Simulation summary

Calculations on inward diffusion of O at the Al/Ru-terminated RuAl(110) surface (the most weakly bound atom of an adsorbed layer of 5.3 O atoms/nm² (4 per cell), with the others left on the surface, from its most stable site up to 2.15 Å deep to that 2.15 to 4.3 Å deep) with BEEF-vdW on rescaled rev-vdW-DF2 geometries (remark: not checked against measurements) yield a zero-point-exclusive overall barrier height of 1.76 eV.

Calculations on a substitutional Pb impurity at the Y site (PbY) in YAl$_{3}$N$_{4}$ (Cm, No. 8) (ordered alloy) with DD-RSH-CAM (remark: this charge state isn't settled) yield a nearest-neighbour Pb–N distance, charge state +1 of 2.08 Å, an off-center distance of the Pb dopant, charge state +1 of 0.05 Å, a nearest-neighbour Pb–N distance, charge state -1 of 2.20 Å and an off-center distance of the Pb dopant, charge state -1 of 0.17 Å.

Calculations on the gas-phase oxidative-addition pathway from RuCl4 + HI to RuHCl4I with PBE0-D3(BJ)//ωB97X-D3(BJ) (ωB97X-V for some structures) (remark: the same calculation in ωB97M-V missed its lab check on transition metals' reaction enthalpies; a ground state's spin is unsure; spin-contaminated; a species has a lower, rearranged form) yield a molar reaction enthalpy Δ$_{r}$H at T = 298 K of 74.9 kJ/mol.

With HSE06, we obtain for a •N≡Ga2Al center near the Si$_{3}$N$_{4}$ interface with polar Al$_{0.25}$Ga$_{0.75}$N surfaces (0.9 Å into the Al0.25Ga0.75N from interface 2, the N face, (000-1), of Al0.25Ga0.75N against Si3N4, total charge +1, reaction: N-H + H on an anion → bare N + H2) (remark: one path at one site in one model; not checked against measurements) an initial state energy (E$_{IS}$) with respect to the isolated neutral DB, gaseous H$_{2}$ and a hole at the Al$_{0.25}$Ga$_{0.75}$N valence band edge of -6.18 eV.

With r2SCAN+rVV10, we obtain for the reaction Se-Se + CH3OH → Se-OCH3 + H-Se of one molecule with one Se-Se bond in GeSe$_{2}$ in the amorphous state (at one 2.35 Å bond picked as typical, with the attacked Se bonded to 1 Se and 1 Ge, and the leaving Se to 1 Se and 1 Ge at an angle of 97° to the bond, in the product) (remark: a learned potential made the glass) a distance of the leaving Se from the Se under attack of 2.92 Å, a Se(attacked)–O(molecule) distance of 1.83 Å, a d(O_molecule–H_transferred) of 5.68 Å and a Se···H distance (leaving atom to transferred atom) of 1.50 Å.

With B2GP-PLYP-D3(BJ)//ωB97X-D3(BJ), we obtain for the gas-phase dissociative electron attachment e⁻ + AsH2(hmds) → AsH(hmds)⁻ + H (hmds: bis(trimethylsilyl)amido) (remark: not checked against measurements) a thermochemical threshold E$_{th}$(0 K) of 1.50 eV.

Calculations on NF$_{3}$ on the hydroxylated (111) surface of cubic bixbyite In$_{2}$O$_{3}$, 3.4 bridging OH nm⁻² (0.56 intact molecules per nm²) with r2SCAN+rVV10 (remark: not checked against measurements; at best metastable, as a reacted form is lower in r2SCAN+rVV10) yield an electronic adsorption energy ΔE$_{ads}$, exothermic negative of -0.40 eV.

With B3LYP-D4/C-PCM, we obtain for the first intermediate in the aqueous cleavage of the Si-O bond of Si(OH)2F-OSiH3 (a cluster model of SiO2) by HF (2 further explicit waters, etchant at 1 mol/L, associative path; at this point: adduct) a Si–O_LG distance (LG: leaving group) of 1.659 Å.